Simulation summary

AuSn<sub>3</sub>Zr<sub>5</sub> (space group P6<sub>3</sub>/mcm) was studied in SevenNet-l3i5 (machine-learned potential), where its Hill-averaged shear modulus G<sub>H</sub> equals 42.43 GPa, its VRH Young's modulus equals 112.1 GPa, its elastic tensor component C<sub>11</sub> equals 172.9 GPa, its elastic tensor component C<sub>12</sub> equals 79.27 GPa, its elastic tensor component C<sub>13</sub> equals 67.36 GPa and its elastic tensor component C<sub>33</sub> equals 164.7 GPa.

Na3As-type Na<sub>3</sub>Sb was studied in RPBE, where its softest optical mode frequency at q = 0 (negative if unstable) equals 43.86 cm⁻¹.

Within DFT-PBEsol, Ba<sub>2</sub>S<sub>6</sub>TiV (space group P-3m1) (+1.5% biaxial strain in the (0001) plane) is found to have an average volume per atom of 22.0 A^3/atom.

Within DFT-PBE, AlAs<sub>5</sub>Ga<sub>5</sub>P (space group P3m1) (+1% uniaxial strain along [1-100]) is found to have an effective mass of electrons of 0.04 m_0.

AgCl<sub>2</sub>Na (space group P-3m1) (-2.25% biaxial strain in the (0001) plane) was studied in DFT-PBEsol, where its strain along the (0001) plane normal equals 2.985 %.

Within DFT-PBEsol, KO<sub>6</sub>Pb<sub>2</sub>Sc (space group Amm2) (remark: doubtful) is found to have an electronic DOS in a window of about ±0.2 eV centered on the Fermi energy of 0.064 states/eV per atom.

CaBaHf2O6 (space group Amm2) was studied in mBJ, where its effective mass of electrons equals 0.71 m_0.

Within DFT-PBEsol, PdPtSe<sub>4</sub> (space group P2<sub>1</sub>/c) (-3% biaxial strain in the (010) plane, other dimensions held) is found to have a mean distance to the closest neighbouring atom of 2.411 Å, a minimum first-shell distance around Pd of 2.427 Å and a d<sub>max</sub> from Pd to its first coordination shell of 2.434 Å.